When CoAs2O6 [P-31m] is calculated with PBEsol (remark: not the ground state), the minimum optical phonon frequency ω_min at the Γ point (imaginary modes negative) is 170.1 cm-1.

When NbMoRhAl [P4mm] is calculated with LAK, the near-Fermi-level density of states (DOS, window half-width ≈ 0.2 eV) is 0.844 states/eV per atom and the average Fermi velocity is 2.962 10⁵ m/s.

When NaNbS3 [R-3] is calculated with HSE06 (remark: without LO-TO splitting), the highest-frequency Γ mode without LO–TO splitting is 420 cm-1.

We ran PBEsol on Mg4ZnO5 [R3m] and found that its computed minimum direct energy gap is 2.059 eV.